DFT results

[MACE-MPA-0 (machine-learned potential)] ordered Sn₀.₂₅Ge₀.₇₅ (P3m1), shear strain of +3% between the [11̄00] and [0001] directions: energy relative to the unstrained cell = 2.091 meV/atom, shear stress = 0.845 GPa
[MACE-MPA-0 (machine-learned potential)] ThAu (Cmcm), +1.5% (001) biaxial strain: energy relative to the unstrained cell = 2.775 meV/atom, mean in-plane stress, positive in tension = 1.087 GPa
[PET-OMat-S (machine-learned potential)] InGaAsSb (Pmm2), +1.6% biaxial strain parallel to (100), zero out-of-plane strain: energy relative to the unstrained cell = 5.049 meV/atom, mean in-plane stress, positive in tension = 1.635 GPa
[PBE+D4] Cd5ZnS3Se3 (P3m1), -0.5% biaxial strain in the (0001) plane: energy relative to the unstrained cell = 0.333 meV/atom, mean in-plane stress, positive in tension = -0.418 GPa
[PET-MAD-S 1.6 (machine-learned potential)] WAl₅ (P6₃22), +1.6% axial strain in the [0001] direction: energy relative to the unstrained cell = 2.751 meV/atom, uniaxial stress, positive in tension = 3.789 GPa
[GGA-PBEsol] HfZrTiSe₆, 2D form, strained +1.5% along both in-plane axes: energy relative to the unstrained cell = 3.785 meV/atom, mean in-plane stress, positive in tension = 1.183 N/m
[r²SCAN] SnGeSi2O8 (C2), -3% biaxial strain in the (001) plane: energy relative to the unstrained cell = 3.429 meV/atom, mean in-plane stress, positive in tension = -1.254 GPa
[MACE-MPA-0 (machine-learned potential)] InGaPAs (R3m), -0.75% biaxial strain in the (0001) plane: energy relative to the unstrained cell = 1.218 meV/atom, mean in-plane stress, positive in tension = -1.045 GPa